crystal, symmetry, theory, largest spin moment within a sphere [μB]
Na3MnNp2N6, C2/m, DFT-r2SCAN, 3.32
Fe3CuAl4, P4/mmm, DFT-r2SCAN, 2.20